the reaction CH2CCCCH* + O* → CHCCCCH* + OH* on Mo(110) by harmonic transition-state theory on rev-vdW-DF2 (remark: this method missed its lab check on barriers) => log10 of the forward rate constant in s⁻¹ (200 °C, per site at unit coverages) -1.4, log10 of the forward rate constant in s⁻¹ (300 °C, per site at unit coverages) 1.1, log10 of the forward rate constant in s⁻¹ (400 °C, per site at unit coverages) 2.8, log10 of the backward rate constant in s⁻¹ (300 °C, per site at unit coverages) 6.7
the reaction CH2C(C)C(C)CH2O* + O* → CH2C(C)C(C)CHO* + OH* on Ru(0001) by harmonic transition-state theory on rev-vdW-DF2 (remark: this method missed its lab check on barriers) => log10 of the forward rate constant in s⁻¹ (200 °C, per site at unit coverages) -4.3, log10 of the forward rate constant in s⁻¹ (300 °C, per site at unit coverages) -1.2, log10 of the forward rate constant in s⁻¹ (400 °C, per site at unit coverages) 1.0, log10 of the backward rate constant in s⁻¹ (300 °C, per site at unit coverages) 1.8